Simulation summary

When the (201) facet of cubic V$_{6}$GeSi in Pm$\bar{3}$ is calculated with r2SCAN meta-GGA, the E$_{vac}$ − E$_{F}$ is 4.33 eV.